Relaxed structures from a DFT study of As on Ga's site at the P core of the perfect 60° dislocation in GaP (F-43m)

They can include metastable forms and reference structures, such as a clean host or a free molecule. Learned potentials proposed many of the starting structures, and made any amorphous part.

The defect in the dipole's cell (AsGa287P288, charge +2), relaxed in r2SCAN:
576
Lattice="18.2202 -18.9769 -0.8794 21.7806 18.9769 0.4988 0 0 15.4207" pbc="T T T"
P 23.843 -0.409 -0.203
P 22.114 -3.559 0.02
Ga 17.623 -2.758 0.005
Ga 24.333 -2.752 0.023
Ga 22.28 -5.928 0.139
P 15.467 -3.592 0.084
P 19.861 -16.21 0.182
Ga 15.507 -15.419 0.235
Ga 22.15 -15.42 0.177
P 22.301 -13.045 0.219
Ga 24.568 -12.279 0.248
Ga 17.865 -12.246 0.241
P 17.904 -9.882 0.243
P 24.621 -9.881 0.227
Ga 20.119 -9.083 0.209
P 20.062 -6.716 0.154
P 26.875 -6.643 0.208
Ga 15.632 -5.948 0.202
P 29.162 -3.29 0.187
P 15.654 -13.06 0.29
Ga 13.523 -9.123 0.339
Ga 26.871 -9.063 0.276
P 13.466 -6.79 0.333
Ga 29.129 -5.75 0.269
P 10.702 -0.663 0.259
P 11.323 -9.886 0.447
Ga 11.185 -2.942 0.355
Ga 9.087 -6.111 0.54
Ga 31.621 -2.631 0.472
P 9.073 -3.807 0.623
P 38.894 -0.418 0.626
P 6.876 -6.784 0.667
P 32.249 -0.311 0.701
Ga 34.561 0.424 0.659
Ga 4.977 -2.754 0.811
P 35.067 2.756 0.793
Ga 33.117 6.772 0.902
P 5.536 -0.428 1.011
Ga 1.174 0.421 0.991
Ga 7.85 0.37 1.045
Ga 30.907 3.81 0.956
P 30.895 6.108 1.007
P 8.505 2.664 1.145
P 28.749 3.003 1.112
Ga 28.664 9.876 1.105
P 10.887 5.798 1.25
Ga 26.498 6.805 1.191
P 26.46 9.13 1.204
Ga 10.928 3.359 1.292
P 24.337 5.951 1.309
Ga 13.136 6.681 1.312
P 13.134 9.099 1.253
P 19.876 9.086 1.335
Ga 15.392 9.888 1.316
Ga 22.091 9.888 1.302
P 22.144 12.25 1.326
P 15.45 12.277 1.316
Ga 24.358 13.066 1.279
Ga 24.464 3.602 1.373
P 17.701 5.926 1.38
Ga 19.919 6.721 1.367
Ga 17.722 13.041 1.35
P 17.917 15.408 1.406
P 24.531 15.424 1.353
Ga 20.203 16.217 1.405
P 15.636 2.745 1.459
P 22.314 2.755 1.469
Ga 17.852 3.559 1.47
P 13.87 -0.486 1.602
Ga 16.028 0.391 1.648
P 20.516 -0.416 1.716
P 27.156 -0.336 1.717
Ga 22.69 0.41 1.688
Ga 20.944 -2.764 1.921
P 18.753 -3.565 1.953
P 25.567 -3.508 1.994
Ga 14.346 -2.804 1.993
Ga 27.824 -2.652 2.044
Ga 29.071 0.871 1.965
Ga 18.789 -15.403 2.116
Ga 21.19 -12.244 2.145
P 21.239 -9.872 2.138
Ga 23.478 -9.087 2.143
P 16.74 -6.733 2.131
P 23.442 -6.705 2.082
Ga 18.933 -5.928 2.074
Ga 25.679 -5.891 2.111
P 16.545 -16.229 2.151
P 18.952 -13.038 2.162
Ga 14.601 -12.248 2.229
P 14.616 -9.908 2.248
P 27.995 -9.91 2.223
Ga 16.807 -9.091 2.174
P 30.263 -6.61 2.226
Ga 12.366 -6.049 2.276
P 12.257 -3.725 2.252
Ga 10.22 -9.163 2.396
P 10.191 -6.851 2.434
Ga 32.554 -5.88 2.359
P 32.712 -3.494 2.406
Ga 35.062 -2.749 2.461
Ga 5.832 -5.978 2.619
Ga 8.125 -2.972 2.613
P 35.574 -0.414 2.576
Ga 37.861 0.405 2.561
P 5.921 -3.637 2.714
Ga 31.364 0.691 2.668
Ga 34.104 3.639 2.736
P 34.178 5.967 2.804
P 2.207 -0.398 2.915
Ga 4.492 0.413 2.934
P 31.902 2.962 2.852
P 8.763 -0.708 2.972
P 5.007 2.751 2.996
Ga 29.803 6.829 2.959
P 29.77 9.138 3.008
Ga 7.344 3.493 3.058
Ga 27.65 3.757 3.062
P 7.463 5.881 3.07
P 27.608 6.068 3.1
Ga 25.374 9.906 3.147
Ga 9.745 6.639 3.153
Ga 23.229 6.737 3.241
P 23.181 9.091 3.222
Ga 12.007 9.934 3.161
P 25.404 12.248 3.19
P 12.172 2.625 3.26
P 25.57 2.803 3.304
Ga 14.414 3.514 3.341
P 14.304 5.897 3.261
P 21.037 5.923 3.298
Ga 16.547 6.707 3.293
P 16.518 9.086 3.252
Ga 18.759 9.873 3.262
P 18.82 12.242 3.275
Ga 21.06 13.044 3.263
P 21.254 15.407 3.324
Ga 23.498 16.239 3.293
Ga 12.612 0.267 3.42
P 19 2.753 3.42
Ga 21.19 3.564 3.383
P 17.167 -0.419 3.628
Ga 19.355 0.401 3.609
Ga 25.977 0.48 3.599
P 23.844 -0.413 3.651
P 15.465 -3.595 3.936
P 22.113 -3.563 3.877
Ga 17.619 -2.761 3.86
Ga 24.332 -2.755 3.879
P 19.851 -16.206 4.04
Ga 22.129 -15.403 4.04
P 20.06 -6.719 4.011
Ga 22.279 -5.933 3.996
P 29.162 -3.291 4.041
Ga 15.508 -15.416 4.093
P 15.651 -13.055 4.149
P 22.294 -13.033 4.077
Ga 24.56 -12.264 4.105
Ga 17.865 -12.247 4.097
P 17.901 -9.883 4.1
P 24.617 -9.873 4.084
Ga 20.118 -9.088 4.066
Ga 26.871 -9.066 4.128
P 26.875 -6.645 4.062
Ga 15.632 -5.951 4.059
Ga 29.129 -5.752 4.122
P 10.644 -0.69 4.138
Ga 13.53 -9.148 4.188
P 13.477 -6.82 4.174
Ga 11.176 -2.958 4.185
P 11.332 -9.919 4.289
Ga 31.621 -2.631 4.326
Ga 9.093 -6.166 4.393
P 6.872 -6.802 4.518
P 9.089 -3.873 4.481
P 38.893 -0.417 4.48
Ga 34.561 0.428 4.513
P 32.249 -0.31 4.555
P 35.066 2.762 4.649
Ga 4.955 -2.761 4.66
Ga 7.808 0.309 4.837
Ga 1.17 0.425 4.849
Ga 30.906 3.802 4.81
Ga 33.122 6.747 4.751
P 5.491 -0.437 4.878
P 30.895 6.097 4.861
P 8.47 2.623 4.987
P 28.749 2.995 4.966
Ga 26.495 6.797 5.044
Ga 28.66 9.86 4.957
Ga 10.885 3.325 5.128
P 10.876 5.775 5.105
P 13.129 9.088 5.108
P 26.455 9.121 5.058
Ga 24.349 13.058 5.133
Ga 24.463 3.597 5.226
P 17.69 5.914 5.234
P 24.334 5.946 5.163
Ga 13.125 6.666 5.164
Ga 19.911 6.713 5.221
P 19.869 9.078 5.189
Ga 15.388 9.881 5.171
Ga 22.084 9.882 5.157
P 22.136 12.244 5.181
P 15.448 12.272 5.171
Ga 17.72 13.038 5.206
P 24.515 15.418 5.208
P 15.611 2.729 5.308
P 22.313 2.751 5.322
Ga 17.836 3.546 5.323
P 17.915 15.406 5.263
Ga 20.2 16.216 5.263
P 13.787 -0.503 5.496
Ga 15.975 0.374 5.515
Ga 22.69 0.406 5.539
P 20.517 -0.42 5.565
P 27.156 -0.34 5.571
P 18.747 -3.567 5.811
P 25.568 -3.511 5.848
Ga 20.939 -2.768 5.777
Ga 29.071 0.865 5.821
P 23.442 -6.708 5.941
Ga 18.929 -5.93 5.931
Ga 14.359 -2.809 5.852
Ga 27.824 -2.654 5.898
P 16.545 -16.229 6.009
Ga 18.789 -15.403 5.981
P 18.951 -13.038 6.02
Ga 21.19 -12.245 6.01
P 21.239 -9.873 5.998
Ga 16.803 -9.091 6.033
Ga 23.478 -9.09 6.004
P 16.735 -6.733 5.991
Ga 25.679 -5.894 5.965
P 12.291 -3.786 6.046
Ga 14.597 -12.242 6.091
P 14.609 -9.899 6.117
P 27.994 -9.911 6.076
P 30.262 -6.611 6.08
Ga 12.378 -6.107 6.114
Ga 10.23 -9.223 6.239
Ga 32.553 -5.88 6.213
P 10.211 -6.926 6.265
P 32.711 -3.494 6.26
Ga 35.059 -2.748 6.315
Ga 8.085 -3.064 6.43
P 35.574 -0.413 6.429
Ga 37.861 0.406 6.417
Ga 5.819 -6.008 6.468
Ga 31.365 0.691 6.526
P 5.882 -3.667 6.561
Ga 34.103 3.642 6.597
P 31.901 2.963 6.709
P 34.174 5.971 6.67
P 8.591 -0.769 6.814
P 2.191 -0.396 6.777
Ga 4.465 0.427 6.797
Ga 29.799 6.815 6.812
P 4.995 2.759 6.851
Ga 7.327 3.497 6.889
Ga 27.649 3.75 6.916
P 7.458 5.883 6.92
P 29.767 9.122 6.861
P 27.604 6.059 6.954
Ga 9.741 6.639 7.001
Ga 12.005 9.933 7.013
Ga 25.367 9.895 7
P 25.392 12.236 7.044
P 12.142 2.618 7.132
P 14.296 5.887 7.116
Ga 16.544 6.699 7.148
Ga 23.227 6.732 7.094
P 16.515 9.08 7.107
P 23.175 9.085 7.076
Ga 18.758 9.87 7.118
P 18.819 12.24 7.131
Ga 21.06 13.043 7.12
P 25.569 2.799 7.159
Ga 14.414 3.502 7.201
Ga 21.191 3.562 7.234
P 21.035 5.92 7.151
P 21.253 15.406 7.182
Ga 23.497 16.238 7.155
P 19.001 2.751 7.269
Ga 12.64 0.303 7.393
P 17.177 -0.421 7.467
P 23.844 -0.415 7.504
Ga 19.363 0.399 7.454
Ga 25.977 0.476 7.453
P 22.114 -3.563 7.731
Ga 17.615 -2.763 7.721
Ga 24.332 -2.756 7.733
P 15.455 -3.594 7.803
P 19.857 -16.209 7.903
Ga 15.506 -15.418 7.95
Ga 22.144 -15.416 7.919
P 22.298 -13.043 7.941
P 24.621 -9.886 7.944
Ga 20.117 -9.087 7.921
P 20.06 -6.719 7.865
P 26.875 -6.646 7.917
Ga 15.626 -5.952 7.919
Ga 22.279 -5.932 7.851
P 29.162 -3.291 7.896
P 10.539 -0.903 7.851
P 15.65 -13.058 8.005
Ga 24.567 -12.284 7.971
Ga 17.864 -12.247 7.954
P 17.901 -9.883 7.956
Ga 26.871 -9.067 7.983
Ga 29.129 -5.752 7.977
Ga 11.193 -3.175 7.976
Ga 13.519 -9.127 8.061
P 13.459 -6.791 8.061
P 11.323 -9.903 8.171
Ga 9.096 -6.303 8.215
P 9.095 -4.031 8.236
Ga 31.621 -2.631 8.182
P 38.888 -0.417 8.337
P 6.857 -6.832 8.368
P 32.25 -0.311 8.411
Ga 34.562 0.427 8.369
Ga 4.965 -2.765 8.519
P 35.065 2.761 8.506
Ga 33.119 6.759 8.621
P 5.451 -0.419 8.749
Ga 1.164 0.425 8.717
Ga 7.692 0.384 8.699
Ga 30.906 3.806 8.668
P 30.894 6.102 8.721
P 8.456 2.65 8.836
P 28.749 3 8.824
Ga 28.649 9.835 8.811
Ga 26.491 6.787 8.899
P 26.445 9.108 8.911
Ga 10.906 3.364 9.009
P 10.875 5.795 8.962
P 24.33 5.941 9.018
Ga 13.133 6.675 9.022
P 13.131 9.093 8.962
P 19.874 9.083 9.044
Ga 15.39 9.885 9.026
Ga 22.09 9.886 9.013
P 22.141 12.248 9.037
P 15.448 12.275 9.025
Ga 24.354 13.063 8.99
Ga 24.461 3.594 9.081
P 17.699 5.923 9.087
Ga 19.919 6.719 9.075
Ga 17.72 13.039 9.061
P 17.912 15.408 9.117
P 24.521 15.422 9.068
Ga 20.196 16.216 9.12
P 15.634 2.742 9.16
P 22.312 2.75 9.176
Ga 17.855 3.557 9.174
P 13.843 -0.482 9.352
P 20.521 -0.42 9.415
P 27.156 -0.339 9.427
Ga 16.027 0.392 9.354
Ga 22.693 0.406 9.392
Ga 20.943 -2.767 9.63
P 18.751 -3.568 9.664
P 25.568 -3.51 9.703
Ga 14.337 -2.811 9.713
Ga 29.071 0.868 9.676
Ga 18.788 -15.404 9.837
P 16.738 -6.735 9.844
P 23.443 -6.706 9.794
Ga 18.932 -5.931 9.785
Ga 25.679 -5.893 9.82
Ga 27.825 -2.653 9.753
P 9.401 -0.888 9.774
P 16.544 -16.23 9.865
P 18.951 -13.039 9.875
Ga 14.597 -12.244 9.946
Ga 21.189 -12.243 9.865
P 21.239 -9.871 9.852
P 27.996 -9.903 9.932
Ga 16.805 -9.092 9.888
Ga 23.478 -9.087 9.857
P 30.263 -6.607 9.935
P 14.611 -9.902 9.971
Ga 12.354 -6.042 10.005
P 12.228 -3.697 9.984
Ga 10.223 -9.177 10.127
Ga 32.555 -5.878 10.068
P 32.711 -3.492 10.116
Ga 8.238 -3.055 10.144
P 10.188 -6.865 10.168
Ga 35.06 -2.748 10.172
Ga 5.854 -5.952 10.314
P 35.573 -0.414 10.286
Ga 37.859 0.405 10.276
P 5.984 -3.599 10.397
Ga 31.364 0.691 10.381
Ga 34.102 3.641 10.454
P 34.175 5.97 10.529
P 2.193 -0.4 10.635
P 31.9 2.963 10.566
Ga 4.489 0.386 10.735
P 5.018 2.734 10.729
Ga 29.802 6.826 10.672
P 29.768 9.136 10.722
Ga 7.355 3.465 10.777
Ga 27.65 3.756 10.773
P 7.475 5.863 10.797
P 27.607 6.067 10.811
Ga 9.75 6.652 10.866
Ga 23.234 6.742 10.95
P 23.188 9.097 10.932
Ga 12.01 9.939 10.869
Ga 25.383 9.915 10.855
P 25.423 12.261 10.895
P 12.214 2.687 10.984
P 25.57 2.803 11.015
P 14.322 5.922 10.972
P 21.042 5.928 11.007
Ga 16.563 6.721 11.003
P 16.525 9.096 10.962
Ga 18.766 9.879 10.972
P 18.823 12.246 10.985
Ga 21.062 13.045 10.975
P 21.251 15.408 11.036
Ga 23.493 16.24 11.014
P 19.008 2.758 11.126
Ga 14.462 3.548 11.053
Ga 21.197 3.568 11.09
Ga 12.742 0.375 11.226
P 17.194 -0.414 11.32
Ga 19.376 0.405 11.307
Ga 25.978 0.48 11.309
P 23.845 -0.412 11.36
P 15.461 -3.595 11.648
P 22.115 -3.561 11.586
Ga 17.619 -2.76 11.569
Ga 24.333 -2.754 11.588
P 10.63 -0.622 11.571
P 20.062 -6.718 11.72
Ga 22.281 -5.93 11.705
P 19.859 -16.209 11.755
Ga 15.506 -15.418 11.804
Ga 22.144 -15.408 11.765
P 22.298 -13.037 11.792
Ga 24.564 -12.271 11.822
Ga 17.864 -12.246 11.809
P 17.903 -9.883 11.81
P 24.62 -9.877 11.795
Ga 20.118 -9.085 11.776
Ga 26.872 -9.062 11.841
P 26.875 -6.643 11.773
Ga 15.631 -5.952 11.77
Ga 29.13 -5.75 11.833
P 29.162 -3.289 11.752
P 15.652 -13.058 11.86
Ga 13.522 -9.127 11.909
P 13.464 -6.792 11.907
P 11.327 -9.899 12.031
Ga 11.163 -2.942 11.96
Ga 31.62 -2.63 12.037
Ga 9.082 -6.098 12.102
P 6.874 -6.771 12.227
P 9.052 -3.769 12.171
P 38.891 -0.417 12.195
Ga 34.561 0.426 12.226
P 32.249 -0.311 12.267
Ga 4.954 -2.741 12.358
As 8.468 0.327 12.45
P 35.065 2.76 12.362
Ga 30.906 3.808 12.524
Ga 33.119 6.762 12.477
P 5.575 -0.501 12.577
Ga 1.169 0.421 12.572
P 30.894 6.104 12.577
P 8.652 2.71 12.729
P 28.748 3.002 12.68
Ga 28.667 9.884 12.667
P 10.915 5.848 12.819
Ga 26.5 6.809 12.755
P 13.144 9.117 12.819
P 26.463 9.136 12.768
Ga 24.355 13.054 12.84
Ga 11.02 3.444 12.884
Ga 24.466 3.604 12.937
P 17.704 5.931 12.944
P 24.339 5.954 12.874
Ga 13.161 6.71 12.881
Ga 19.923 6.723 12.931
P 19.876 9.086 12.899
Ga 15.401 9.899 12.882
Ga 22.091 9.886 12.867
P 22.142 12.244 12.89
P 15.454 12.285 12.882
Ga 17.725 13.045 12.917
P 24.527 15.401 12.907
P 15.645 2.755 13.021
P 22.316 2.757 13.033
Ga 17.862 3.565 13.033
P 17.916 15.411 12.974
Ga 20.201 16.218 12.976
P 13.892 -0.469 13.181
Ga 16.054 0.405 13.213
Ga 22.696 0.411 13.248
P 20.524 -0.414 13.273
P 27.155 -0.337 13.283
P 18.751 -3.564 13.517
Ga 20.943 -2.763 13.484
Ga 29.07 0.87 13.534
P 23.443 -6.704 13.649
Ga 18.932 -5.927 13.639
P 25.568 -3.508 13.559
Ga 14.359 -2.802 13.56
Ga 27.825 -2.652 13.609
P 16.545 -16.231 13.718
Ga 18.788 -15.403 13.687
P 18.952 -13.038 13.729
Ga 21.19 -12.241 13.717
P 21.24 -9.87 13.706
Ga 16.806 -9.091 13.741
Ga 23.479 -9.085 13.711
P 16.74 -6.733 13.698
Ga 25.68 -5.891 13.677
Ga 14.598 -12.242 13.799
P 14.613 -9.9 13.823
P 27.996 -9.899 13.789
P 30.264 -6.605 13.792
Ga 12.366 -6.038 13.843
P 12.264 -3.704 13.835
Ga 32.556 -5.877 13.925
Ga 10.216 -9.142 13.965
P 10.185 -6.822 14.004
P 32.712 -3.492 13.972
Ga 35.06 -2.749 14.027
P 35.573 -0.415 14.141
Ga 37.859 0.404 14.13
Ga 5.836 -5.968 14.186
Ga 8.097 -2.926 14.155
Ga 31.363 0.691 14.236
P 5.908 -3.629 14.266
Ga 34.102 3.641 14.308
P 31.901 2.963 14.42
P 34.176 5.97 14.382
P 2.215 -0.402 14.485
Ga 4.527 0.368 14.461
Ga 29.803 6.838 14.525
P 8.819 -0.651 14.561
P 5.03 2.725 14.55
Ga 7.362 3.472 14.641
Ga 27.651 3.763 14.628
P 7.477 5.87 14.625
P 29.77 9.15 14.574
P 27.609 6.075 14.666
Ga 9.754 6.656 14.725
Ga 12.01 9.942 14.728
Ga 25.378 9.911 14.713
P 12.213 2.657 14.842
P 14.32 5.915 14.829
Ga 23.233 6.742 14.806
P 16.525 9.096 14.818
P 23.186 9.095 14.788
Ga 18.766 9.879 14.828
P 18.826 12.247 14.84
P 25.409 12.253 14.755
Ga 21.066 13.047 14.828
P 25.571 2.807 14.871
Ga 14.451 3.535 14.918
Ga 21.197 3.57 14.948
P 21.042 5.929 14.864
Ga 16.56 6.719 14.861
P 21.265 15.409 14.889
Ga 23.513 16.239 14.854
Ga 12.681 0.305 15.012
P 19.008 2.759 14.985
P 17.199 -0.412 15.183
Ga 19.378 0.407 15.168
Ga 25.976 0.483 15.165
